{"compound": "intermetallic NbCoNiAl", "space_group": "F4̄3m, No. 216", "method": "optB88-vdW", "D(E) averaged from about 0.4 eV below to about 0.4 eV above EF [states/eV per atom]": 0.923, "electron spin polarization in an energy window around EF [%]": -15.05, "largest single-site spin moment (m_max) [Bohr magnetons]": 0.434}
{"compound": "intermetallic Y₃Ru₂Au", "space_group": "P4/mmm, No. 123", "method": "PBEsol", "enthalpy of formation [eV per atom]": -0.50}
{"compound": "(1 0 1)-oriented intermetallic AgCu₄ surface", "space_group": "P4/nmm, No. 129", "system": "10.7 Å thick film", "method": "HSE12s", "WF [eV]": 4.21}
{"compound": "TiMoNi2Al4", "space_group": "Pmm2", "system": "Nb substituting for Mo, 1 in 4", "method": "LDA", "D(E) averaged from about 0.4 eV below to about 0.4 eV above EF [states/eV per atom]": 0.714}
{"compound": "intermetallic Mg₂Cu₃Zn", "space_group": "P6₃/mmc, No. 194", "method": "r2SCAN", "D(E) averaged from about 0.4 eV below to about 0.4 eV above EF [states/eV per atom]": 0.332}
{"compound": "Sn5Si7", "space_group": "Pmm2", "system": "neutral Si vacancy (site 3 of 7), 24-atom cell, Sn-rich", "method": "PBEsol", "formation energy E_f [eV]": 2.26}
{"compound": "intermetallic Ti₂MoRu", "space_group": "P4/mmm, No. 123", "system": "neutral vacancy on the Ru sublattice (V_Ru), cell size N_atoms = 32", "method": "OFR2", "D(E) averaged from about 0.4 eV below to about 0.4 eV above EF [states/eV per atom]": 0.975}
{"compound": "zinc-blende indium(III) antimonide", "space_group": "F4̄3m, No. 216", "method": "r2SCAN", "calculated HOMO-LUMO energy gap ΔEHL [eV]": 0.022}